| Formula | Space group | Case | Theory | Result |
|---|---|---|---|---|
| beta-MnNi | - | - | PBEsol+DMFT | largest lasting moment of a d shell in the paramagnet 3.639 μB; largest instantaneous moment of a d shell 3.771 μB |
| chalcopyrite magnesium silicon phosphide | #122 | germanium on the phosphorus site, substituted fraction x = 1/20 | DFT (PBEsol) | calculated gap between filled and empty levels 0.194 eV |